r2SCAN predicts that HgCsBrI₂ [P2₁/m] has an average nearest-neighbor distance for iodine atoms of 2.752 Å.